Calculated properties

We ran r²SCAN+rVV10 on HF/SnO₂(110) (rutile, 1.6 molecules nm⁻² adsorbed on the clean surface) (lateral cell area of 1.29 nm²) (remark: sensitive to the slab's thickness) and found that its E_v of the slab's upper half relative to E_vac is -7.99 eV and its conduction band minimum of the slab's upper half relative to vacuum is -6.41 eV.
When tetragonal SrTiO₃(001) in a reconstructed, hydroxylated SrO-terminated form with OH shared between two Sr and lattice OH, after adsorption of 1.7 HF nm⁻² (lateral cell area of 1.21 nm²) is calculated with r²SCAN+rVV10, the E_v of the slab's upper half relative to E_vac is -5.60 eV and the conduction band minimum of the slab's upper half relative to vacuum is -3.00 eV.
When initially bare amorphous Al2O3, after replacing 0.9 O per nm² by S (1.11 nm² cell) is calculated with r²SCAN+rVV10 (remark: one patch of a glass that a learned potential made), the E_v of the slab's upper half relative to E_vac is -6.43 eV and the conduction band minimum of the slab's upper half relative to vacuum is -3.10 eV.
When GaAs(110) + 3.0 Br/nm² (adsorbed on the bare surface) (lateral cell area of 1.35 nm²) is calculated with r²SCAN+rVV10 (remark: a rebuilt layer, which a real surface needn't reach; this method missed its lab check on level shifts), the E_v of the slab's upper half relative to E_vac is -5.95 eV and the conduction band minimum of the slab's upper half relative to vacuum is -4.76 eV.